With r2SCAN+rVV10, we obtain for ZnAlAsSe (#160) (temperature: 300, grain: 20) a lattice contribution to the thermal conductivity at 300 K, maximized over direction (Boltzmann equation, r2SCAN functional) of 20.12 W/(m K), a r2SCAN-BTE orientationally averaged lattice thermal conductivity at 300 K in the isotopically pure limit of 19.84 W/(m K), a τ_4ph⁻¹/τ_tot⁻¹ for heat-carrying modes (r2SCAN-BTE, T = 300 K) of 13.1 %, a cutoff MFP giving half of the total lattice thermal conductivity at 300 K by the BTE with the r2SCAN meta-GGA of 87.6 nm, a lattice thermal conductivity along the a axis at 300 K from the Boltzmann transport equation with r2SCAN of 20.12 W/(m K) and a κph(300 K) parallel to b from the Peierls–Boltzmann equation at the r²SCAN level of 20.12 W/(m K).